| compound | space group | case | theory | remark | substitutional energy [eV] |
|---|---|---|---|---|---|
| Ca6TaO8 | I4/mmm | N substituting for O (6-fold site), 1 in 16 | SevenNet-0 (machine-learned potential) | - | 2.24 |
| cubic Mn | I-43m | substitutional Zn dopant (ZnMn) (site 3 of 4), 1 out of 29 | r2SCAN | doubtful: the cells may be in different spin or electronic states, so their differences needn't come from the stated change | 0.51 |
| tetragonal Hf3Te2 | I4/mmm | Fe replacing Hf (FeHf) (13-fold site), 1 out of 15 | PET-OMat-S (machine-learned potential) | doubtful: it includes the strain energy of another functional's geometry | 1.63 |
| monoclinic Hf3N2O3 | Cm | P replacing N (PN) (site 1 of 4), 1 out of 8 | HSE06 | doubtful: it includes the strain energy of another functional's geometry | 4.17 |
| tetragonal Y2FeZnC | P4/mmm | Cu replacing Fe (CuFe), 1 out of 6 | r2SCAN | - | 0.33 |
| A15 Mo3Ge | - | Co replacing Ge (CoGe), 1 out of 8 | PBEsol | - | 0.86 |
| monoclinic Zr5NbC5 | C2/m | Hf replacing Zr (HfZr) (site 1 of 3), 1 out of 15 | r2SCAN | - | -0.04 |
| tetragonal TiAg2Al9 | P4/mmm | Au replacing Ag (AuAg), 1 out of 8 | PET-OMAD-S (machine-learned potential) | - | -0.69 |